Simulation summary

Formula & System & Functional & Remark & ⁶⁷Zn C_Q [MHz] \\
\hline
low-density amorphous InGaZnO$_{4}$ (4.75 g/cm³) & Zn atom (bonded to 4 O at 1.91 to 2.25 Å), sample 8, generated by quenching, no defect introduced & r²SCAN with semicore states & such values missed their lab check; a learned potential made the glass & 33.9 \\